{"formula": "orthorhombic Cs2K3ClI4", "sg": "#71", "xc": "r²SCAN", "effective mass of electrons [m_0]": 0.37}
{"formula": "monoclinic LaYAg2Te4", "sg": "#4", "xc": "LDA", "effective mass of electrons [m_0]": 0.54}
{"formula": "Cs2MgPbSe4", "sg": "I-42m", "xc": "PBEsol", "remark": "doubtful", "effective mass of electrons [m_0]": 0.86}
{"formula": "tetragonal Sr2GeSiN4", "sg": "#82", "xc": "TASK", "remark": "doubtful", "effective mass of electrons [m_0]": 1.54}
{"formula": "orthorhombic CsAuPbTe2", "sg": "#67", "xc": "PBEsol", "remark": "doubtful: the gap is so narrow that the bands may be inverted", "effective mass of electrons [m_0]": 0.42}
{"formula": "monoclinic MgCdSn2O6", "sg": "#6", "xc": "HSE06", "effective mass of electrons [m_0]": 0.30}
{"formula": "tetragonal Li2MgPbSe4", "sg": "#82", "xc": "r²SCAN", "remark": "doubtful", "effective mass of electrons [m_0]": 0.35}
{"formula": "tetragonal CuGaCl4", "sg": "#82", "xc": "PBEsol", "effective mass of electrons [m_0]": 0.50}
{"formula": "TaIrSi", "sg": "F-43m", "xc": "r²SCAN", "effective mass of electrons [m_0]": 0.26}
{"formula": "orthorhombic ordered BeSe0.5S0.5", "sg": "#65", "xc": "PBEsol", "effective mass of electrons [m_0]": 0.46}
{"formula": "trigonal MgCd3Zn2Se6", "sg": "#156", "xc": "TM", "effective mass of electrons [m_0]": 0.11}
{"formula": "monoclinic W4Se3STe4", "sg": "#8", "xc": "SCAN", "remark": "doubtful", "effective mass of electrons [m_0]": 0.55}
{"formula": "rhombohedral ordered In0.8Al0.2P", "sg": "#160", "xc": "PBEsol", "effective mass of electrons [m_0]": 0.08}
{"formula": "tetragonal PtTeO4", "sg": "#82", "xc": "PBEsol", "effective mass of electrons [m_0]": 0.70}
{"formula": "YIn2ScN4", "sg": "Pm", "xc": "PBEsol", "effective mass of electrons [m_0]": 0.16}
{"formula": "monoclinic Pb6SSe5", "sg": "#12", "xc": "r²SCAN", "remark": "doubtful", "effective mass of electrons [m_0]": 0.15}
{"formula": "Ca2VI6", "sg": "P-31m", "xc": "rVV10", "remark": "doubtful", "effective mass of electrons [m_0]": 2.00}
{"formula": "orthorhombic PbZn3Se2Te2", "sg": "#38", "xc": "r²SCAN", "effective mass of electrons [m_0]": 0.30}
{"formula": "K4ZnBi2", "sg": "R-3m", "xc": "r²SCAN", "effective mass of electrons [m_0]": 0.21}
{"formula": "Ba2ScAsO6", "sg": "Fm-3m", "xc": "vdW-DF2", "effective mass of electrons [m_0]": 0.58}
{"formula": "K6OTe2", "sg": "P-3m1", "xc": "PBEsol", "effective mass of electrons [m_0]": 0.27}
{"formula": "rhombohedral LiSc2NbO6", "sg": "#146", "xc": "r²SCAN+rVV10", "remark": "doubtful", "effective mass of electrons [m_0]": 2.38}
{"formula": "monoclinic Ca3Nb2O8", "sg": "#12", "xc": "N12", "effective mass of electrons [m_0]": 0.76}
{"formula": "monoclinic Hf2ZrTiSe8", "sg": "#12", "xc": "r²SCAN", "remark": "doubtful", "effective mass of electrons [m_0]": 0.54}